DFT results

[rev-vdW-DF2] bare Ru(0001), band of the bend of SiH bonded to three Ru (the higher in wavenumber of 2 such; one mode per cell) at the reacting site after the step SiH3(NiPr2) → SiH3* + NiPr2*, 1.0 nm² cell (remark: not checked against measurements; the product may have lower forms): infrared intensity (per cell, field normal to the surface) = 0.0 km/mol